DFT results

## MoHg₇As₇P₆ (space group #146), (0001) face
r²SCAN results
surface energy: 0.10 J/m2

## NbNiSi (space group #62), (001) face, nonmagnetic calculation
r²SCAN results
surface energy: 2.88 J/m2

## LiCu₃ (space group #194), (0001) face
GGA-PBEsol results
surface energy: 1.30 J/m2

## TbY₂Au₂As₄ (space group #12)
r²SCAN results
remark: 4f moments left out
net magnetic moment: 0.00 μB/atom

## Ba₂RhH₆ (space group #139)
r²SCAN results
density: 5.34 g/cm³
energy above competing phases: 96 meV/atom
cohesive energy: 3.17 eV/atom
states at Fermi level: 0.09 per eV per atom

## Sr₂Ca₃V₃O₁₃ (space group #147)
r2SCAN+U results
calculated least direct gap: 2.60 eV

## Zr₅SiBi₃ (space group #193)
r²SCAN results
volume: 22.1 Å³/atom

## Hf₆Ta₃Sn₄C₆ (space group #194)
r²SCAN results
volume: 15.7 Å³/atom

## sodium tellurite (space group #14), (100) face
r2SCAN+rVV10 results
ionization energy: 4.92 eV

## Lu7Pt16Cu7BeZn (space group Imm2)
r²SCAN results
volume: 15.7 Å³/atom

## Ti₃B₄F₂ (space group #164)
r²SCAN results
shear modulus: 60 GPa
Young's modulus: 144 GPa

## CuAu₃ (space group #217), (211) face
r²SCAN results
surface energy: 1.04 J/m2

## EuICl (space group #59)
r2SCAN+rVV10 results
density: 4.43 g/cm³
energy above competing phases: 161 meV/atom
cohesive energy: 3.94 eV/atom

## PtIn₂Te₂Se₂ (space group #164)
r2SCAN+rVV10 results
net magnetic moment: 0.00 μB/atom

## LiTiWSbO₈ (space group #113)
r²SCAN results
density: 6.15 g/cm³
energy above competing phases: 16 meV/atom
cohesive energy: 5.65 eV/atom

## Cs3SnF5 (space group Ibam)
r²SCAN results
volume: 26.5 Å³/atom

## AlB2-type ThAl₂
r²SCAN results
shear modulus: 64 GPa
Young's modulus: 156 GPa

## Bi2O3 (space group P-421c), (101) surface
r²SCAN results
surface energy: 0.37 J/m2

## Ba₂ZnTeO₆ (space group #166)
r2SCAN+rVV10 results
density: 6.72 g/cm³
energy above competing phases: 6 meV/atom
cohesive energy: 4.85 eV/atom

## SrCu₂GeSe₄ (space group #23)
r2SCAN+rVV10 results
formation energy: -0.76 eV/atom

## Ba₂Mg₂As₂Se (space group #166), Va_Se⁰ defect, Se-rich
r²SCAN results
formation energy: 4.92 eV

## YSi₃ (space group #166)
r2SCAN+rVV10 results
density: 3.61 g/cm³
cohesive energy: 5.06 eV/atom
states at Fermi level: 0.263 per eV per atom

## andalusite (Al₂SiO₅)
r²SCAN results
shear modulus: 98 GPa
Young's modulus: 244 GPa
expt.: shear modulus = 99.1 GPa (andalusite, single crystal, 298 K, isotropic average); Al2SiO5 (sillimanite, Pnma): Young's modulus = 236 GPa (single crystal, isotropic average)

## ordered ZnZr₀.₅Ti₁.₅O₅ (space group #57)
r²SCAN results
volume: 12.0 Å³/atom